compound; symmetry; case; theory; remark; result
Nb2Mg3O8; Cmce; antisite niobium on the magnesium sublattice, on the 4a site, fractional coordinates 0, 0, 0; r2SCAN with HSE06 band edges; -; "(2+/3+) thermodynamic transition level above the valence band edge 2.47 eV; (2+/3+) thermodynamic transition level below the conduction band edge 3.64 eV; (+/2+) thermodynamic transition level above the valence band edge 3.45 eV; (+/2+) thermodynamic transition level below the conduction band edge 2.66 eV; (0/+) thermodynamic transition level above the valence band edge 4.46 eV; donor ionization energy (0/+) 1.65 eV"
SrBi6O20P4; P-1; vanadium atom occupying a bismuth lattice site, Wyckoff position 2i (0.33, 0.13, 0.51); r2SCAN with HSE06 band edges; -; "(+/2+) thermodynamic transition level above the valence band edge 2.17 eV; (+/2+) thermodynamic transition level below the conduction band edge 2.77 eV; (0/+) thermodynamic transition level above the valence band edge 2.48 eV; donor ionization energy (0/+) 2.45 eV; acceptor ionization energy (-/0) 3.61 eV; (-/0) thermodynamic transition level below the conduction band edge 1.32 eV"
IrSbAs; P21/c; oxygen atom occupying an arsenic lattice site; hybrid DFT (HSE06); -; "(-/+) thermodynamic transition level above the valence band edge 0.51 eV; (-/+) thermodynamic transition level below the conduction band edge 0.76 eV"
B6P; R-3m; P vacancy; DD-RSH-CAM; -; "(0/+) thermodynamic transition level above the valence band edge 1.19 eV; donor ionization energy (0/+) 2.17 eV; acceptor ionization energy (-/0) 1.38 eV; (-/0) thermodynamic transition level below the conduction band edge 1.98 eV; (2-/-) thermodynamic transition level above the valence band edge 2.64 eV; (2-/-) thermodynamic transition level below the conduction band edge 0.72 eV"
alpha-iron tetraphosphide; -; hydrogen in an interstitial position; hybrid DFT (HSE06); -; "(-/+) thermodynamic transition level above the valence band edge 1.35 eV; (-/+) thermodynamic transition level below the conduction band edge 0.70 eV"
barium orthovanadate; R-3m; silicon atom occupying a vanadium lattice site; r2SCAN with HSE06 band edges; -; (0/+) thermodynamic transition level above the valence band edge 0.51 eV
InBiTe2; R3m; tin atom occupying an indium lattice site; hybrid DFT (HSE06); "further charges may be stable; The perfect crystal gains by a distortion that a defect or a carrier set off in another calculation, so it is probably unstable at 0 K, and these numbers are for the undistorted form"; "(-/+) thermodynamic transition level above the valence band edge 0.06 eV; (-/+) thermodynamic transition level below the conduction band edge 0.09 eV"
NaCl-type cadmium monosulfide; -; lithium atom occupying a cadmium lattice site; hybrid DFT (HSE06); -; "(-/+) thermodynamic transition level above the valence band edge 0.34 eV; (-/+) thermodynamic transition level below the conduction band edge 0.90 eV"
alpha-SnSe; Pnma; In on Sn's site; DD-RSH-CAM; -; "(0/+) thermodynamic transition level above the valence band edge 0.29 eV; donor ionization energy (0/+) 0.68 eV; acceptor ionization energy (-/0) 0.30 eV; (-/0) thermodynamic transition level below the conduction band edge 0.66 eV"
barium aluminum borate difluoride; P-62c; vanadium atom occupying an aluminum lattice site; r2SCAN with HSE06 band edges; -; "(+/2+) thermodynamic transition level above the valence band edge 1.99 eV; (+/2+) thermodynamic transition level below the conduction band edge 6.32 eV; (0/+) thermodynamic transition level above the valence band edge 3.52 eV; donor ionization energy (0/+) 4.79 eV; acceptor ionization energy (-/0) 5.79 eV; (-/0) thermodynamic transition level below the conduction band edge 2.52 eV"
alpha-NaFeO2-type HfSrN2; -; nitrogen monovacancy; hybrid DFT (HSE06); -; "(2+/3+) thermodynamic transition level above the valence band edge 0.50 eV; (2+/3+) thermodynamic transition level below the conduction band edge 0.69 eV"
AlGaSb2; P-4m2; gallium monovacancy; r2SCAN+rVV10 with HSE06 band edges; -; "(2-/-) thermodynamic transition level above the valence band edge 0.34 eV; (2-/-) thermodynamic transition level below the conduction band edge 0.76 eV; (3-/2-) thermodynamic transition level above the valence band edge 0.66 eV; (3-/2-) thermodynamic transition level below the conduction band edge 0.44 eV"
YNiSb; F-43m; interstitial H; hybrid DFT (HSE06); -; "(-/+) thermodynamic transition level above the valence band edge 0.24 eV; (-/+) thermodynamic transition level below the conduction band edge 0.21 eV"
NbO5As; P4/n; titanium atom occupying a niobium lattice site; r2SCAN with HSE06 band edges; further charges may be stable; "acceptor ionization energy (-/0) 1.43 eV; (-/0) thermodynamic transition level below the conduction band edge 3.41 eV"
monoclinic zirconium(IV) oxide; P21/c; silicon atom occupying a zirconium lattice site; r2SCAN with HSE06 band edges; further charges may be stable; "(2+/4+) thermodynamic transition level above the valence band edge 0.66 eV; (2+/4+) thermodynamic transition level below the conduction band edge 4.55 eV"
PaRbS3; Pm-3m; sulfur monovacancy; r2SCAN+rVV10 with HSE06 band edges; further charges may be stable; "(0/+) thermodynamic transition level above the valence band edge 1.51 eV; donor ionization energy (0/+) 0.61 eV"